Simulation summary

With r2SCAN, we obtain for Sb substituting for Si at the (114)[1-10] symmetric tilt grain boundary in C11b MoSi2 (substituting for Si 3.0 Å from the boundary plane, one solute atom per 0.81 nm²) (remark: not checked against measurements) a segregation energy from a substitutional site in bulk MoSi2 (negative if bound) of -0.18 eV.